DFT results

| Compound | Case | Functional | Remark | Fraction of the mode's kinetic energy localized on the defect's C atom | Fraction of the mode's kinetic energy localized on the defect's Si atom | Vibration angle of the defect's C atom from a ⟨111⟩ direction [°] |
|---|---|---|---|---|---|---|
| B3 aluminum arsenide | carbon–silicon complex (C_As–Si_Al), charge 0, C3v symmetry, local vibrational mode: the highest of 5 found about its light atoms, mainly a stretch of Si-C | r2SCAN meta-GGA | further local modes may be missing | 0.82 | 0.15 | 0 |